First-principles data

Q: What does r2SCAN+rVV10 give for Cd2P3Cl (C2/c)?
A: The energy of formation is -0.5 eV/atom.

Q: What does HSE06+D3 give for PbW2O7 (Cmc2_1)?
A: The energy of formation is -1.8 eV/atom.

Q: What does DFT (r2SCAN) give for Pd4Te (Cmcm)?
A: The energy of formation is -0.2 eV/atom.

Q: What does r2SCAN+rVV10 give for B2 BaTe?
A: The energy of formation is -2.0 eV/atom.
In the lab, BaTe (Fm-3m) shows a formation enthalpy of -269.6 kJ/mol.

Q: What does DFT (r2SCAN) give for SrNb2O3(PO4)2 (C2) (no spin)?
A: The energy of formation is -2.8 eV/atom.

Task: estimate the DFT (r2SCAN) result for Cs2RbBiF6 (P2_1/c).
Answer: energy of formation -2.8 eV/atom

Q: What does DFT (r2SCAN) give for KBr (P4_2/mmc)?
A: The energy of formation is -1.8 eV/atom.
Experiment gives KBr (NaCl type, Fm-3m) a formation enthalpy of -94.12 kcal/mol, or -2.041 eV/atom (298 K).

Task: estimate the r2SCAN+rVV10 result for BaPt (Cmcm).
Answer: energy of formation -0.8 eV/atom